Simulation summary

Si at the Al position adjacent to a vacant N site in AlN (charge -1, spin 1/2, about Cs symmetry, nucleus: N with 4 Al at 1.88 to 2.00 Å, 2.0 Å from the atom with the most spin, mean of 2 alike) was studied in r²SCAN on HSE06 geometries (remark: in a test radical the isotropic part was over 25% off the all-electron value), where its isotropic part of the nitrogen-14 hyperfine tensor equals 18.9 MHz and its nitrogen-14 anisotropic hyperfine parameter (A∥ − a)/2 equals 1.43 MHz. Within HSE06, As at the N position adjacent to B at the Ga position in GaN (charge +1, spin 1/2, about Cs symmetry, nucleus: N with 1 B at 1.57 Å and 3 Ga at 2.01 to 2.06 Å, 2.87 Å from the atom with the most spin, mean of 3 alike) is found to have an isotropic part of the nitrogen-14 hyperfine tensor of 11.7 MHz, a nitrogen-14 anisotropic hyperfine parameter (A∥ − a)/2 of 4.63 MHz, a ¹⁴N quadrupole coupling constant e²qQ/h of -0.95 MHz, an asymmetry of the EFG tensor of 0.45, a net unpaired spin inside the atomic Voronoi polyhedron of 0.089 electrons and an integrated s spin density inside the atomic PAW sphere of 0.005 electrons. Within HSE06, Al at the B position adjacent to antisite B on the N sublattice in h-BN (space group P63/mmc, hexagonal) (at the measured lattice, charge +1, spin 1/2, about Cs symmetry, nucleus: N with 3 B at 1.40 to 1.46 Å, 2.71 Å from the atom with the most spin, mean of 2 alike) is found to have an isotropic part of the nitrogen-14 hyperfine tensor of 1.41 MHz, a nitrogen-14 anisotropic hyperfine parameter (A∥ − a)/2 of 2.18 MHz, a ¹⁴N quadrupole coupling constant e²qQ/h of 0.52 MHz, an asymmetry of the EFG tensor of 0.80, a net unpaired spin inside the atomic Voronoi polyhedron of 0.039 electrons and an integrated s spin density inside the atomic PAW sphere of 0.001 electrons.